With PET-MAD-S 1.6 (machine-learned potential), we obtain for Hg3Zn5S6Se2 [P3m1] a frequency of the lowest Γ-point optical mode (negative values denote imaginary frequencies) of 14.42 1/cm.

Calculations on AlMo3 [Fm-3m] with LDA yield a frequency of the lowest Γ-point optical mode (negative values denote imaginary frequencies) of 177.6 1/cm.

With PET-OMat-S (machine-learned potential), we obtain for CoFe8 [I4/mmm] a frequency of the lowest Γ-point optical mode (negative values denote imaginary frequencies) of 141.5 1/cm.

Calculations on FeAgCu2 [I-4m2] with EAM (force field) yield a frequency of the lowest Γ-point optical mode (negative values denote imaginary frequencies) of 119.7 1/cm.

Calculations on TiRuNi2Ge2 [P4mm] with r²SCAN yield a frequency of the lowest Γ-point optical mode (negative values denote imaginary frequencies) of 68.01 1/cm.

With PET-OMAD-S (machine-learned potential), we obtain for Mo6Nb [Fmmm] a frequency of the lowest Γ-point optical mode (negative values denote imaginary frequencies) of 60.02 1/cm.

With PET-OMAD-S (machine-learned potential), we obtain for Zn4HgS2Te3 [Cm] a frequency of the lowest Γ-point optical mode (negative values denote imaginary frequencies) of 27.86 1/cm.

With r2SCAN+rVV10, we obtain for C18H19F2FeN6O3S2 [Cc] a frequency of the lowest Γ-point optical mode (negative values denote imaginary frequencies) of 37.70 1/cm.

Calculations on Zn4CdMgTe6 [Cm] with MACE-MPA-0 (machine-learned potential) yield a frequency of the lowest Γ-point optical mode (negative values denote imaginary frequencies) of 38.52 1/cm.

Calculations on Al2NiRu [P4/mmm] with GGA-PBEsol yield a frequency of the lowest Γ-point optical mode (negative values denote imaginary frequencies) of 177.3 1/cm.

Calculations on Cr2Ag2O7 [C2/m] with SevenNet-0 (machine-learned potential) yield a frequency of the lowest Γ-point optical mode (negative values denote imaginary frequencies) of 15.55 1/cm.

Calculations on Hg4ZnSeTe4 [R3m] with SevenNet-l3i5 (machine-learned potential) yield a frequency of the lowest Γ-point optical mode (negative values denote imaginary frequencies) of 16.01 1/cm.

With GGA-PBEsol, we obtain for CoLaGe [I41md] a frequency of the lowest Γ-point optical mode (negative values denote imaginary frequencies) of 38.21 1/cm.

Calculations on InNaPH [P63mc] with PET-MAD-S 1.6 (machine-learned potential) yield a frequency of the lowest Γ-point optical mode (negative values denote imaginary frequencies) of 47.33 1/cm.

Calculations on InWO4 [P-3m1] with PET-OMat-S (machine-learned potential) yield a frequency of the lowest Γ-point optical mode (negative values denote imaginary frequencies) of 20.84 1/cm.

With MACE-MPA-0 (machine-learned potential), we obtain for ZnHg2Mg3Te6 [Cm] a frequency of the lowest Γ-point optical mode (negative values denote imaginary frequencies) of 23.58 1/cm.

Calculations on Sr3Al [P4/mmm] with GGA-PBEsol yield a frequency of the lowest Γ-point optical mode (negative values denote imaginary frequencies) of 57.76 1/cm.

Calculations on Ag5Y [C2/m] with GGA-PBEsol (remark: doubtful: it relaxed to a cell whose proportions differ from the given one's by over 8%) yield a frequency of the lowest Γ-point optical mode (negative values denote imaginary frequencies) of 70.98 1/cm.

Calculations on NiW3Ti2 [C2] with EAM (force field) (remark: doubtful) yield a frequency of the lowest Γ-point optical mode (negative values denote imaginary frequencies) of 68.92 1/cm.

Calculations on CuAg [Pmma] with EAM (force field) yield a frequency of the lowest Γ-point optical mode (negative values denote imaginary frequencies) of 78.15 1/cm.

Calculations on MnGa2PO8 [Cmmm] with GGA-PBEsol yield a frequency of the lowest Γ-point optical mode (negative values denote imaginary frequencies) of 110.8 1/cm.

Calculations on PtLi2Cl6 [Fm-3m] with GGA-PBEsol yield a frequency of the lowest Γ-point optical mode (negative values denote imaginary frequencies) of -182.0 1/cm, an average high-frequency dielectric constant of 3.794, an orientationally averaged refractive index in the long-wavelength limit of 1.948 and a linear birefringence (e-ray index minus o-ray index) of 0.000.

Calculations on C3H5N3O8 [Cmc21] with MACE-MPA-0+D3(BJ) (machine-learned potential) yield a frequency of the lowest Γ-point optical mode (negative values denote imaginary frequencies) of 23.62 1/cm.

Calculations on Ag4FeLu5 [P4/mmm] with MACE-MPA-0 (machine-learned potential) yield a frequency of the lowest Γ-point optical mode (negative values denote imaginary frequencies) of 30.21 1/cm.